Computed values

[LAK] Ba2FeNbO6 (space group P4/mmm), under biaxial strain of +1.6% in the (110) plane: magnetic moment = 0.48 Bohr magnetons per atom
[PBEsol] grattarolaite (Fe3PO7) (space group R3m): magnetic moment = 1.36 Bohr magnetons per atom
[PBE] AgFe6P4 (space group P-6m2): magnetic moment = 0.00 Bohr magnetons per atom
[r2SCAN] CuO2Zn (space group P4/mmm), at the lattice parameters of ZnCdO2: magnetic moment = 0.25 Bohr magnetons per atom
[LDA] Ruddlesden–Popper Cl2Co2O5Sr3 (remark: doubtful): magnetic moment = 0.27 Bohr magnetons per atom
[PBE] murdochite-type Ni6MnO8 (space group Fm-3m), -1% uniaxial strain along [110] (remark: not the ground state): magnetic moment = 0.91 Bohr magnetons per atom
[LDA] 1T-FeI2, uniaxial strain ε = +2% along [11-20]: magnetic moment = 0.00 Bohr magnetons per atom
[optB86b-vdW] CdCo (space group P-6m2): magnetic moment = 0.72 Bohr magnetons per atom
[PBE] Fe2Ni8PdPt (space group Pm), uniaxial strain ε = -1.5% along [001]: magnetic moment = 0.95 Bohr magnetons per atom
[PBE+U] Gd2In9Ru5 (space group I4/mmm): magnetic moment = 0.00 Bohr magnetons per atom
[LDA] FeMnNi6 (space group Pmm2): magnetic moment = 1.10 Bohr magnetons per atom
[r2SCAN] O3-NaCrO2 (space group R-3m), -3% uniaxial strain along [1-100] (remark: not the ground state): magnetic moment = 0.75 Bohr magnetons per atom
[LDA+U] CoO2Zn (space group P3m1), biaxially strained by +1.5% in the (0001) plane, cell otherwise fixed (remark: not the ground state): magnetic moment = 0.75 Bohr magnetons per atom
[PBE] Fe4Pt (space group R-3m), at the lattice parameters of Fe4Co: magnetic moment = 2.15 Bohr magnetons per atom
[r2SCAN] Ge2NiO7Pb2 (space group P2_12_12): magnetic moment = 0.17 Bohr magnetons per atom
[PBE+U] Ag2MnSe2O8 (space group C2/c): magnetic moment = 0.00 Bohr magnetons per atom
[PBEsol] CaCu5-type LaCo5 (space group P6/mmm), -2% biaxial strain in the (0001) plane: magnetic moment = 1.14 Bohr magnetons per atom [experiment: unstrained LaCo5 (P6/mmm): saturation moment per atom 1.21 μB]
[r2SCAN] AsPRb2V (space group Immm): magnetic moment = 0.38 Bohr magnetons per atom
[rSCAN] Mn3Fe5 (space group Im-3m): magnetic moment = 1.84 Bohr magnetons per atom
[PBE+U] RbNiSiO4 (space group Pna21): magnetic moment = 0.00 Bohr magnetons per atom
[PBE] C2Mn5ScSn2 (space group I4/mmm): magnetic moment = 1.42 Bohr magnetons per atom
[PBE] ordered VS1.5Se0.5, nanosheet, at the lattice parameters of Sn2S3Se: magnetic moment = 0.33 Bohr magnetons per atom
[TPSS] LaNaO6Ru2 (space group Imm2): magnetic moment = 0.40 Bohr magnetons per atom
[HSE06] Ba2FeMoSe6 (space group I4/m) (remark: doubtful): magnetic moment = 0.20 Bohr magnetons per atom
[PBE] O3S3Ti2Y2 (space group P-4m2): magnetic moment = 0.10 Bohr magnetons per atom
[PBE] AlCuMnZn (space group P4mm), [100], [001] shear strain component = +1.12%: magnetic moment = 0.60 Bohr magnetons per atom
[HSE06] Hf2O8VW (space group Cmmm): magnetic moment = 0.25 Bohr magnetons per atom
[SCAN] NiAs-type CrSb, magnetic ordering: ferromagnetic: magnetic moment = 1.54 Bohr magnetons per atom
[r2SCAN] Al2MnPt4Ru (space group R-3m): magnetic moment = 0.59 Bohr magnetons per atom
[LDA+U] AsO8PV2 (space group I-4), at the lattice parameters of Al2AsPO8: magnetic moment = 0.33 Bohr magnetons per atom
[r2SCAN] CrN2Zr (space group P4/mmm): magnetic moment = 0.77 Bohr magnetons per atom
[PBE] Fe7Ni (space group C2/m): magnetic moment = 2.06 Bohr magnetons per atom